Computed values

r2SCAN meta-GGA gives Ge₅Si₁₀C in P3m1 (+1% (0001) biaxial strain) a density of electronic states g(E) within roughly 0.4 eV on either side of the Fermi level of 0.056 states/eV per atom, an elastic strain energy of 2.710 meV atom⁻¹ and an avg. in-plane stress (+ = tension) of 2.187 GPa.